| formula | case | theory | remark | result |
|---|---|---|---|---|
| the Σ3 (44-5)/(-2-27)[1-10] asymmetric tilt grain boundary in CsCl-type NiAl | - | LAK + Landauer transport | the same calculation in r2SCAN missed its lab check on pure metals' clean boundaries | resistance-area product 0.455 fΩ m²; R̄ (incident from (44-5) grain) 34.3 %; R̄ (incident from (-2-27) grain) 30.0 %; G/A (Landauer) 0.7060 ×10¹⁵ S/m² |
| the Σ53 (950)[001] symmetric tilt grain boundary in bcc W | - | PBEsol + Landauer transport | the same calculation in r2SCAN missed its lab check | resistance-area product 1.15 fΩ m²; mean probability of electron backscattering at the interface 51.6 %; G/A (Landauer) 0.4481 ×10¹⁵ S/m² |
| Σ19 (532)[-111] symmetric tilt grain boundary in fcc Ag | - | r2SCAN + Landauer transport | this method missed its lab check | resistance-area product 0.182 fΩ m²; mean probability of electron backscattering at the interface 13.7 %; G/A (Landauer) 0.7553 ×10¹⁵ S/m² |
| the Σ5 (310)[001] symmetric tilt grain boundary in fcc Au | - | LAK + Landauer transport | the same calculation in r2SCAN missed its lab check | resistance-area product 0.190 fΩ m²; mean probability of electron backscattering at the interface 14.5 %; G/A (Landauer) 0.7595 ×10¹⁵ S/m² |
| Σ5(210) symmetric tilt grain boundary with tilt axis [001] in fcc aluminum | - | LAK + Landauer transport | the same calculation in r2SCAN missed its lab check | resistance-area product 0.449 fΩ m²; mean probability of electron backscattering at the interface 38.3 %; G/A (Landauer) 0.8541 ×10¹⁵ S/m² |
| fcc Cu(111) / Ca-terminated CrB-type CaSi(010) junction | bottom-up layer order, 6:2 surface-cell ratio, up to 1.9% applied strain, close-packed rows parallel | PBEsol + Landauer transport | the same calculation in r2SCAN missed its lab check on sharp joins of pure metals; an idealized interface; a lower structure may exist | resistance-area product 5.21 fΩ m²; mean electron reflection probability for incidence from the lower Cu 88.8 %; R̄ for electrons incident from the upper CaSi 41.2 %; G/A (Landauer) 0.1247 ×10¹⁵ S/m² |
| (41-51) twin boundary in WC-type WC | - | LAK + Landauer transport | the same calculation in r2SCAN missed its lab check on pure metals' clean boundaries | resistance-area product 17.4 fΩ m²; mean probability of electron backscattering at the interface 78.0 %; G/A (Landauer) 0.04482 ×10¹⁵ S/m² |
| asymmetric [110] tilt grain boundary in fcc Cu with misorientation angle 12.7° and boundary planes (-6 6 7)/(-7 7 5) | - | LAK + Landauer transport | the same calculation in r2SCAN missed its lab check; a lower structure may exist; may depend on the cell's size | resistance-area product 0.138 fΩ m²; R̄ (incident from (-6 6 7) grain) 13.1 %; R̄ (incident from (-7 7 5) grain) 13.5 %; G/A (Landauer) 0.9660 ×10¹⁵ S/m² |